First-principles data

Crystal & Space group & Case & measured & Theory & Remark & Result \\
\hline
ZrSSe & P3m1 & neutral point defect S(Se) (site 1 of 4), 36-atom cell, from the pure elements & - & DFT-LDA & doubtful: it includes the strain energy of another functional's geometry & defect formation energy -0.44 eV \\
TiGeN₂O(010) surface & Cc & 12.0 Å film & - & AM05 & doubtful: it includes the strain energy of another functional's geometry & surface energy 1.36 J/m2 \\
TiNi3Zn2 & P4/mmm & (110) surface, 7.7 Å film & - & DFT-LDA & doubtful: it includes the strain energy of another functional's geometry & surface energy 2.49 J/m2 \\
Ga2AlPSb2 & Cm & Ge substituting for Sb, 1 in 10 & - & DFT (PBEsol) & doubtful & substitution energy 0.44 eV \\
Mg₂SeI₂ & R3̄m & nanosheet, 1 layer & - & HSE06+D3 & - & calculated band gap 3.52 eV \\
RhZn₂Ga & P4/mmm & neutral point defect Vac(Zn), 32-atom cell & - & HSE06 hybrid DFT & - & density of states within about 0.4 eV of the Fermi level 0.306 states/eV per atom \\
Pt2GeSi2 & P21/m & (010) surface, 3.6 Å film & - & TM & doubtful & density of states within about 0.2 eV of the Fermi level 0.296 states/eV per atom \\
HfNbInC & P3̄m1 & - & - & HSE12s & - & density of states within about 0.2 eV of the Fermi level 0.215 states/eV per atom \\
WIr & - & thin film exposing the (110) face, about 8 Å thick, with Pt for the outermost Ir & - & DFT-LDA & - & work function 4.93 eV \\
RhCu5 & - & (010) film, about 7 Å thick, with Ag for the outermost Cu & - & HSE06 hybrid DFT & - & work function 4.43 eV \\
LaZrPd2 & P4/mmm & - & - & r2SCAN meta-GGA & - & energy of formation -0.70 eV/atom \\
Sn3TeSe8 & R-3m & sheet, 2 layers & - & TM & - & ionization energy 5.58 eV \\
Ta₂V₂C₃(001) surface & C2/m & 5.0 Å film & - & DFT (PBEsol) & - & work function 4.02 eV \\
GeBi₂Te₄ & I4̄m2 & - & GeBi2Te4 (trigonal, R-3m): density = 7.512 g/cm³ (calculated from X-ray cell) & r2SCAN meta-GGA & - & density 7.065 g/cm³; mean distance to the nearest neighbour 3.046 Å; lattice constant a 6.205 Å; lattice constant c 12.22 Å; mean distance from Bi to its 6 nearest neighbours 3.114 Å \\
Pb₄Sn₂S₃Se₃ & P1 & point defect Tl(Pb) (site 4 of 4), 1 in 8 & - & DFT (PBEsol) & - & lattice constant a 4.168 Å; lattice constant b 7.301 Å; lattice constant c 11.18 Å; mean distance from the doped site to its 6 nearest neighbours 3.051 Å; change in volume per atom -0.434 % \\
TiVO₃ & P1 & point defect Pt(Ti) (site 3 of 4), 1 in 8 & - & WC & not the ground state; doubtful: it includes the strain energy of another functional's geometry & substitution energy 6.85 eV \\
HfCrRuAl & F4̄3m & point defect Mo(Cr), 1 in 8 & - & DFT (PBEsol) & doubtful: the moment doesn't fit the electron count, so bands are partly filled on this k-mesh & net spin moment of the cell 23.55 μB; largest spin moment on one atom 2.617 μB \\
BaAuIn₂Si & I4mm & - & - & r2SCAN meta-GGA & - & lattice constant a 4.661 Å; lattice constant c 11.62 Å \\
Pt₄MgGa₅ & Cm & - & - & DFT (PBEsol) & - & energy of formation -0.65 eV/atom \\
SnS & I4/m & (100) surface, 5.5 Å film & - & HISS & doubtful: it includes the strain energy of another functional's geometry & surface energy 0.06 J/m2 \\
Ga₂SeS & R3m & nanosheet, 2 layers & - & r2SCAN+D3(BJ) & - & calculated smallest direct gap 2.306 eV \\
Ni₂ZnAl₂ & P3̄m1 & neutral point defect Vac(Al), 30-atom cell & - & r2SCAN meta-GGA & - & density of states within about 0.4 eV of the Fermi level 0.451 states/eV per atom \\
RbLiCdS₂(010) surface & C2/m & 4.2 Å film & - & HISS & - & ionization energy 5.74 eV \\
K₂PdS₂(010) surface & Cmc2₁ & 5.7 Å film & - & PBEsol+DMFT & - & largest lasting moment of a d shell in the paramagnet 0.019 μB; largest instantaneous moment of a d shell 0.795 μB \\
Cu2O & Pn-3m & (311) surface, 5.1 Å film & Cu2O (cuprite, Pn-3m): electron affinity = 3.1 eV (300 K, approximate value) & vdW-DF2 & - & electron affinity 4.98 eV \\
IrCo₂Cu₂Al₅(010) surface & C2/m & 6.0 Å film & - & HSE06 hybrid DFT & - & density of states within about 0.2 eV of the Fermi level 0.332 states/eV per atom \\
CsNa₂P & Pmmn & neutral point defect Vac(P), 32-atom cell & - & r2SCAN meta-GGA & - & calculated widest gap near the Fermi level 0.706 eV; calculated gap between filled and empty levels 0.000 eV \\
HfZrGe₂O₈ & Pm & - & - & HSE06 hybrid DFT & - & calculated widest gap near the Fermi level 3.902 eV; calculated gap between filled and empty levels 3.902 eV \\
Ag₉Cu(110) surface & P4/m & 13.5 Å film & - & SCAN+rVV10 & - & density of states within about 0.2 eV of the Fermi level 0.277 states/eV per atom \\
HfGe₂BiO₈(100) surface & I4̄m2 & 10.2 Å film & - & mBEEF & doubtful: it includes the strain energy of another functional's geometry & surface energy 0.66 J/m2 \\
BaSrZn₂Sn₂(112̄0) surface & P3̄m1 & 9.2 Å film & - & r2SCAN+SOC & doubtful: the cells may differ in a second way, such as a distortion that only some of them made, so their differences needn't come from the stated change & electron affinity 3.12 eV \\
Sn₄As₃S & Cmmm & neutral point defect S(Sn) (next to 5 As and 1 S), 32-atom cell & - & DFT (PBEsol) & - & density of states within about 0.4 eV of the Fermi level 0.412 states/eV per atom \\